Calculated properties

Task: estimate the HSE06 ΔSCF on r²SCAN geometries result for an In atom (with a share of the trapped electrons; neighbours O at 2.08, 2.25, 2.36 and 2.49 Å; nearest metal Zn at 2.76 Å; 1.8 Å from the defect) at an O vacancy with one H 4.4 Å away (charge -1; as H on metal; the missing O was bonded to 2 In and 2 Zn; the metals nearest to the vacant site are In at 1.8 Å, In at 2.0 Å, Zn at 2.2 Å, Zn at 3.2 Å and In at 3.5 Å) in a-InZnO (In:Zn = 2:1) (remark: not checked against measurements; a learned potential made the glass; the structure isn't a minimum in HSE06; it may ionize in a larger cell; metals trap two of the electrons, and in HSE06 such forms are almost never as stable as charge +1; without the cell's charged background, about 0.2 eV higher per unit of positive charge).
Answer: In 3d core-level binding energy shift relative to the In average in the defect-free film -0.34 eV